Computed values

Formula; Space group; Method; Atomic volume [Å^3/atom]
CuPt-ordered InAlP2; R3m; PBEsol; 22.7